Formula  Symmetry  Method  Formation energy from the elements [eV/atom]
NbSBr  Imm2  r²SCAN+rVV10  -1.3
BaLa2S4  Cc  r2SCAN  -2.5